DFT-r2SCAN gives NbMoB [Cmcm, no. 63] a V/N of 12.9 A^3/atom.
DFT-HSE06 gives Al2GeS [I-42d, no. 122] a magnetic moment per atom of 0.00 μB/atom.
DFT-r2SCAN predicts that Ca2NiGa [R3m] has a heat of formation of -0.33 eV atom⁻¹.
r²SCAN+rVV10 gives VS5 [C2/c, no. 15] a ρ of 2.95 g cm⁻³, a decomposition energy (negative if stable) of 86 meV atom⁻¹, a cohesive energy per atom of 3.85 eV atom⁻¹ and a D(E_F) of 0.01 per eV per atom.
DFT-HSE06 predicts that BaCa2In6O12 [P-6, no. 174] has a calculated bandgap of 3.61 eV.
DFT-r2SCAN gives the (11-1) surface of Ag8Zn3Sc4ZrF28 [P1, no. 1] (remark: perhaps lowered by a distortion) a surface energy γ of 0.44 J m⁻².
r²SCAN+rVV10 gives ZnInAsTe [R3m] a V/N of 28.2 A^3/atom.
DFT-r2SCAN predicts that the (101) surface of BiCuOSe [P4/nmm, no. 129] has a surface energy γ of 0.48 J m⁻².
DFT-r2SCAN predicts that Pm15BiSe8O48 [P1] (remark: 4f moments left out) has a magnetic moment per atom of 0.00 μB/atom.
r²SCAN+rVV10 predicts that alpha-Zr [P63/mmc] (no spin) has a heat of formation of 0.01 eV atom⁻¹.
r²SCAN+rVV10 predicts that GeNbTe6 [C2/m, no. 12] has a V/N of 29.2 A^3/atom.
the study of a defect in DD-RSH-CAM (in r²SCAN+rVV10's lattice) predicts that Ga on Ag's site in AgZnGaTe3 [Cm] has a DD-RSH-CAM donor transition level below the conduction band minimum of 0.49 eV and a DD-RSH-CAM depth of the defect's deepest level from the nearer band edge of 0.49 eV.
r²SCAN+rVV10 predicts that TlNbF6 [R-3, no. 148] has a calculated bandgap of 4.48 eV.
DFT-r2SCAN predicts that Bi7NbSi8O28 [P1, no. 1] has a B_0 of 91 GPa.
r²SCAN+rVV10 gives Sr3Ge2Se7 [P2_1/c, no. 14] a V/N of 27.6 A^3/atom.
DFT-r2SCAN predicts that SrZr3N4 [I4/mmm] has a heat of formation of -1.55 eV atom⁻¹.
DFT-r2SCAN predicts that the (10-2) surface of Pt5Se4 [P2_1/c, no. 14] has a surface energy γ of 0.66 J m⁻².
r²SCAN+rVV10 predicts that Ti3Hg3O [Fd-3m] has a heat of formation of -0.69 eV atom⁻¹.
r²SCAN+rVV10 predicts that Sr3Ga2O6 [P2_1, no. 4] has a heat of formation of -2.66 eV atom⁻¹.
DFT-r2SCAN predicts that dilute-limit Sn incorporation in PtSi2 [Pnnm, no. 58] has a dilute heat of solution of Sn of 0.60 eV, a tin solution energy E_sol at saturation of 0.60 eV and a change in supercell volume due to one Sn atom of 9.1 Å^3.
DFT-r2SCAN predicts that the (331) surface of ordered Sr0.5Ca0.5Al2 [F-43m, no. 216] has a surface energy γ of 0.90 J m⁻².
DFT-r2SCAN predicts that Rb4ZrTe4 [P4_2/nmc, no. 137] (gap: HSE06, wavelength: 589, thickness: 500) has a calculated Kane energy parameter of the lowest vertical band-to-band transition of 0.00 eV.
DFT-r2SCAN predicts that the (010) surface of Ce3FeC3 [Cmcm, no. 63] has a vacuum work function of 2.48 eV.
rev-vdW-DF2 predicts that AsS2 [C2, no. 5] has a magnetic moment per atom of 0.00 μB/atom.
DFT-HSE06 predicts that Nb3N2 [Immm, no. 71] has a calculated bandgap of 0.00 eV.
the study of doping limits (r²SCAN, against HSE06's band edges) predicts that spinel MgSc2Se4 [Fd-3m, no. 227] has a depth of the n-type pinning level below the bottom of the conduction band of -0.34 eV and a p-type doping limit relative to the valence band maximum of -0.02 eV.
DD-RSH-CAM with spin-orbit coupling predicts that RhSbTe [P2_13, no. 198] has a calculated bandgap of 0.53 eV.
DFT-r2SCAN gives Hf2(CN2)N2 [P-3m1] a calculated bandgap of 2.79 eV.
DFT-r2SCAN gives HfTaN [P3m1] a V/N of 14.3 A^3/atom.
DFT-r2SCAN predicts that the (110) surface of CdAl4O7 [C2/c, no. 15] has a surface energy γ of 1.57 J m⁻².
DFT-r2SCAN gives Sc2Ge [Pnma, no. 62] a ρ of 4.47 g cm⁻³, a decomposition energy (negative if stable) of 81 meV atom⁻¹, a cohesive energy per atom of 4.71 eV atom⁻¹ and a D(E_F) of 0.44 per eV per atom.
r²SCAN+rVV10 gives ordered EuCd0.5Zn0.5 [P4/mmm, no. 123] a heat of formation of -0.34 eV atom⁻¹.